First-principles data

| compound | space group | theory | calculated band gap [eV] |
|---|---|---|---|
| TiCu2As2 | P-3m1 | hybrid DFT (HSE06) | 0.00 |